Computed values

Compound  Space group  System  Method  Result
tetragonal mercury silver aluminum sulfide (Hg2AgAlS4)  I-42m, no. 121  -  DFT (PBEsol)  formation enthalpy -0.46 eV/atom
cubic intermetallic NbRh3  Pm-3m, no. 221  (110) in-plane biaxial strain of -1.5%  HSE12  min. optical phonon freq. at Γ (imag. as negative) 148.0 1/cm
monoclinic AsNO  Cc, no. 9  -  GW (G0W0@r2SCAN)  calculated energy gap 4.82 eV
tetragonal intermetallic KRb3Sr4Bi4  I4mm, no. 107  (001) in-plane biaxial strain of +1.2%  AK13  calculated energy gap 2.61 eV
HfTiB4  Pmmm  -  mBEEF  formation enthalpy -1.02 eV/atom
Mg3Zn5S5Te3  P3m1  -  HSE06 hybrid DFT  calculated smallest direct gap 1.363 eV
rhombohedral SbAsN6  R3, no. 146  [11-20] axis strained uniaxially by +0.5%  r2SCAN meta-GGA  average transverse strain -0.152 %
TaWB2  C2  -  r2SCAN meta-GGA  volume per atom 10.8 Å³ per atom